Computed values

| compound | symmetry | theory | incompressibility [GPa] |
|---|---|---|---|
| monoclinic GdGa3O6 | Cm | MACE-MPA-0 (machine-learned potential) | 124 |
| tetragonal CuCoPtMo9 | P4mm | MACE-MPA-0 (machine-learned potential) | 238 |
| cubic Cu2Co | Fm-3m | DFT-PBE | 105 |
| cubic Ti3Ta | Fm-3m | DFT-PBE | 124 |